DFT results

PBEsol gives the hexagonal Ca₂Mg₃Ir (101̄0) surface [P6₃/mmc, no. 194] (t_film = 10.2 Å) a surface energy of 0.7 J/m².
r2SCAN predicts that the orthorhombic BaPdS₂ (110) surface [Cmcm, no. 63] (t_film = 17.0 Å) has a surface energy of 0.4 J/m².
rMS-RPBEl predicts that the tetragonal NbMoO₄ (100) surface [I4̄m2, no. 119] (t_film = 4.0 Å) (remark: doubtful: it includes the strain energy of another functional's geometry) has a surface energy of 0.7 J/m².
r2SCAN+SOC gives the tetragonal Rh₅Pt₂ (100) surface [I4/mmm, no. 139] (t_film = 4.0 Å) (remark: doubtful: it includes the strain energy of another functional's geometry) a surface energy of 2.4 J/m².